{"compound": "cubic NbTi₃N₄", "space_group": "#221", "method": "DFT-PBE", "bulk modulus [GPa]": 285}
{"compound": "tetragonal Ni₃Pt₂Fe₄Mn", "space_group": "#99", "method": "PET-OMat-S (machine-learned potential)", "bulk modulus [GPa]": 183}
{"compound": "InGaPAs", "space_group": "Pmm2", "method": "DFT-PBEsol", "bulk modulus [GPa]": 68}
{"compound": "B2 RhAl", "space_group": "Pm-3m", "method": "DFT (LDA)", "bulk modulus [GPa]": 225}